Calculated properties

When V_O with added H near the a-ZrO2/a-Al2O3 interface (0.6 angstroms inside the ZrO2 (amorphous) from interface 1) is calculated with HSE06 hybrid DFT (remark: one site in one model; not checked against measurements), the binding energy (positive if bound) relative to interstitial H 5.8 Å into the amorphous ZrO2 (Fermi level at the CBM of amorphous ZrO2) is 0.09 eV.